Computed values

[DFT-HSE06] cassiterite (SnO2), substitutional Ca impurity at the Sn site, charge +1, spin 3/2, about Cs symmetry, nucleus: Sn with 6 O at 1.99 to 2.15 Å, 2.15 Å from the atom with the most spin (remark: the ground state is unsure; the isotropic part lacks core polarization): principal ¹¹⁹Sn hyperfine coupling constant of smallest magnitude = 41.5 MHz, ¹¹⁹Sn HFC tensor principal value (second largest in magnitude) = 43.0 MHz, principal ¹¹⁹Sn hyperfine coupling constant of largest magnitude = 46.9 MHz